Computed values

Q: What does PBEsol+DMFT give for Mo4W2Si3 (C2)?
A: The highest long-lived on-site d-electron moment in the paramagnetic (PM) phase is 0.090 μB, the max. d-shell μ$_{inst}$ is 1.761 μB and the QP mass enhancement is 1.075.

Task: estimate the PBEsol+DMFT result for Mo substituting for V (site 1 of 2) in TaNbV2O6 (R3) (1 in 8).
Answer: highest long-lived on-site d-electron moment in the paramagnetic (PM) phase 2.595 μB and max. d-shell μ$_{inst}$ 2.778 μB

Q: What does PBEsol+DMFT give for Ni$_{5}$PdPt$_{2}$ (Cmmm)?
A: The highest long-lived on-site d-electron moment in the paramagnetic (PM) phase is 0.357 μB, the max. d-shell μ$_{inst}$ is 1.060 μB and the QP mass enhancement is 1.952.

Task: estimate the PBEsol+DMFT result for Ge$_\text{O}$ in zircon-type O$_{4}$ScV (I4$_{1}$/amd) (1 in 24).
Answer: highest long-lived on-site d-electron moment in the paramagnetic (PM) phase 1.009 μB and max. d-shell μ$_{inst}$ 1.691 μB